compound & symmetry & case & functional & remark & result \\
\hline
Pt2Te3 & No. 166 & relaxed using the r2SCAN functional & r2SCAN meta-GGA & without dispersion, so weakly bound layers or chains may lie too far apart & ballistic conductance per area (across the (0001) plane) 0.145 ×10¹⁵ S/m²; ballistic conductance per area (across the (10-10) plane) 0.292 ×10¹⁵ S/m²; ballistic conductance per area (across the (11-20) plane) 0.288 ×10¹⁵ S/m²; ballistic conductance per area (across the (10-11) plane) 0.293 ×10¹⁵ S/m² \\
amorphous In-Ga-Zn oxide (In:Ga:Zn = 10:1:1) & - & O atom (bonded to 4 In; 2.84 Å from the defect) at an O vacancy holding one H (charge -1; as H on metal; the missing O was bonded to 4 In; nearest metals In at 1.7 Å, In at 1.9 Å, In at 2.2 Å, In at 3.1 Å and In at 3.7 Å) & r2SCAN meta-GGA & such values missed their lab check; a learned potential made the glass; it may ionize in a larger cell; metals trap two of the electrons, and in HSE06 such forms are almost never as stable as charge +1 & quadrupole coupling C_Q of ¹⁷O -1.37 MHz; field-gradient asymmetry η 0.41 \\
gaseous GeMe(OMe)3⁻ & - & doublet, anion of: trimethoxy(methyl)germane & ωB97X-D3(BJ) & the ion is at best metastable & largest O-Ge-O angle 167 degrees \\
amorphous In2O3 & - & In atom (neighbours O at 2.04, 2.10, 2.10 and 2.32 Å; nearest metal In at 3.16 Å; 1.62 Å from the defect) at an O vacancy holding one H (charge 0; as H on metal; the missing O was bonded to 3 In; nearest metals In at 1.6 Å, In at 2.1 Å, In at 2.4 Å, In at 3.1 Å and In at 3.8 Å) & HSE06 on r²SCAN geometries & a learned potential made the glass; this form is never the stable one in HSE06 & net s spin on the atom (in its PAW sphere) 0.049 electrons; net p spin on the atom (in its PAW sphere) 0.041 electrons; net d spin on the atom (in its PAW sphere) 0.011 electrons \\
wurtzite indium mononitride & No. 186 & In-site Al, defect charge q = 0, orientation-averaged & r²SCAN + T-matrix and Boltzmann transport & this method missed its lab check & lattice thermal conductivity at 300 K (1e17 defects/cm³) 118 W/(m K); lattice thermal conductivity at 300 K (1e18 defects/cm³) 116 W/(m K); lattice thermal conductivity at 300 K (1e19 defects/cm³) 103 W/(m K); lattice thermal conductivity at 300 K (1e20 defects/cm³) 64.9 W/(m K); lattice thermal conductivity at 300 K (1e21 defects/cm³) 25.1 W/(m K) \\
ZrAl & No. 63 & 0.2 at% Zr above stoichiometry & PBEsol + dilute-defect thermodynamics & the same calculation in r2SCAN missed its lab check on diffusion in compounds & effective activation energy at 300 °C of diffusion by the Al vacancy, formation plus migration (along a) 3.54 eV; effective activation energy at 300 °C of diffusion by the Zr vacancy, formation plus migration (along a) 4.99 eV; effective activation energy at 300 °C of diffusion by the Al antisite-vacancy pair, formation plus migration (along a) 7.15 eV; effective activation energy at 300 °C of diffusion by the Zr antisite-vacancy pair, formation plus migration (along a) 2.88 eV; effective activation energy at 300 °C of diffusion by the Al interstitial, formation plus migration (along a) 3.48 eV; effective activation energy at 300 °C of diffusion by the Zr interstitial, formation plus migration (along a) 3.80 eV \\
cubic zinc-blende Al0.75Sc0.25N with 12.5% of the cations substituted by B & - & zero stress, one Al30Sc12B6N48 special quasirandom structure (SQS) & DFT (PBEsol) & not checked against measurements & energy relative to the wurtzite phase 76.7 meV per formula unit \\
Pca2₁ ZrO2 & - & monodomain (001) film at a biaxial strain of +1%, Voigt axes set with 1 on the long axis and 3 on the polarization vector counted from the fluorite structure & DFT (PBEsol) & not checked against measurements & elastic constant C11 320 GPa; elastic constant C22 366 GPa; elastic constant C33 348 GPa; elastic constant C23 116 GPa; elastic constant C13 95 GPa; elastic constant C12 117 GPa \\
one Nb atom on free-standing pristine monolayer GaS & - & - & RPBE on r²SCAN+rVV10 geometries & the same calculation in r2SCAN+rVV10 missed its lab check; a lower state that displaces an atom of the sheet isn't counted & binding energy (at its deepest site, against the free atom, positive if bound) 3.04 eV \\
amorphous WO3 with 4.1 OH per nm² (a model of tungsten's native oxide) & - & reaction butanal → C4H7O* + H* (by C-H scission), 1.46 nm² cell, gas at 10 Pa & transition-state theory on HSE06-D3(BJ)//r²SCAN+rVV10 & r2SCAN+rVV10 missed its lab check on sticking probabilities; a higher saddle may lie on the way; an unconfirmed saddle; its electronic state is in doubt; one patch of a glass that a learned potential made; the product can fall back, so it assumes a further step that takes 1 s; with estimated vibrations & log10 of the net rate per site in s⁻¹, ignoring competing reactions (150 °C) -19.2; log10 of the net rate per site in s⁻¹, ignoring competing reactions (250 °C) -15.8; log10 of the net rate per site in s⁻¹, ignoring competing reactions (350 °C) -13.5; log10 of the net rate per site in s⁻¹, ignoring competing reactions (450 °C) -11.9 \\
antipolar orthorhombic (Pbca) Hf0.5Zr0.5O2 with Mg on 3.12% of the cation sites and compensating vacancies on 1.56% of the O sites & - & clamped to the polar phase's (111) plane at -2% biaxial strain, in its own lowest orientation, one quasi-random Zr16Hf15MgO63 cell & DFT (PBEsol) & not checked against measurements & energy relative to the polar Pca21 film -17.1 meV per formula unit \\
monoclinic hafnium(IV) oxide & - & complex of O-site N and an O vacancy, ground-state configuration in each charge state & HSE06 hybrid DFT & not checked against measurements & change in formation energy at a hydrostatic volume change of -1.5% (charge +1, Fermi level at the valence band top) 10 meV; change in formation energy at a hydrostatic volume change of +1.5% (charge +1, Fermi level at the valence band top) -15 meV; change in formation energy at -2% biaxial strain in the (001) plane (charge +1, Fermi level at the valence band top) -92 meV; change in formation energy at +2% biaxial strain in the (001) plane (charge +1, Fermi level at the valence band top) -6 meV; change in formation energy at -1% strain under uniaxial stress along [100] (charge +1, Fermi level at the valence band top) -17 meV; change in formation energy at +1% strain under uniaxial stress along [100] (charge +1, Fermi level at the valence band top) 14 meV \\